r2SCAN meta-GGA gives As replacing Sb (As_Sb) (4-fold site) in Sr2Ag4BiSb3 (space group No. 21) (sublattice concentration 1/9) a substitution energy E_sub of 0.10 eV.

PET-OMat-S (machine-learned potential) gives Hf3ZrN4 (space group C2/c) a θD from elastic constants of 486.9 K.